Na2CO3 (C2/m) (+3% biaxial strain in the (010) plane) was studied in GGA-PBE, where its energy relative to the unstrained cell equals 3.988 meV/atom and its mean in-plane stress, positive in tension equals 1.909 GPa.

Within GGA-PBEsol, W2MoSi6 (Fmmm) (-1.5% uniaxial strain along [001]) is found to have an energy relative to the unstrained cell of 4.491 meV/atom and a uniaxial stress, positive in tension of -7.261 GPa.

Mg$_4$HfTiO$_8$ (P222$_1$, #17) ((001)-plane biaxial strain: +2.4%) was studied in GGA-PBEsol, where its energy relative to the unstrained cell equals 7.298 meV/atom and its mean in-plane stress, positive in tension equals 4.423 GPa.

La$_2$RuAlO$_6$ (R$\bar{3}$, #148) (under uniaxial strain of -1.5% in the [0001] direction) was studied in SevenNet-l3i5 (machine-learned potential), where its energy relative to the unstrained cell equals 1.257 meV/atom and its uniaxial stress, positive in tension equals -2.261 GPa.

Cu$_2$AuAg (Pmm2, #25) ((001)-plane biaxial strain: +0.5%) was studied in GGA-PBEsol, where its energy relative to the unstrained cell equals 0.433 meV/atom and its mean in-plane stress, positive in tension equals 1.061 GPa.

A sheet of Hf3S4Se2 (+0.75% biaxial strain in its plane) was studied in PET-OMAD-S+D3(BJ) (machine-learned potential), where its energy relative to the unstrained cell equals 1.060 meV/atom and its mean in-plane stress, positive in tension equals 0.601 N/m.

Within GGA-PBEsol, TiSiN$_2$O (Cc, #9) ((010)-plane biaxial strain: -1.2%) is found to have an energy relative to the unstrained cell of 2.315 meV/atom and a mean in-plane stress, positive in tension of -1.876 GPa.

Within PET-OMat-S (machine-learned potential), Sc4InN5 (R-3m) (+3% biaxial strain in the (0001) plane) is found to have an energy relative to the unstrained cell of 27.29 meV/atom and a mean in-plane stress, positive in tension of 11.86 GPa.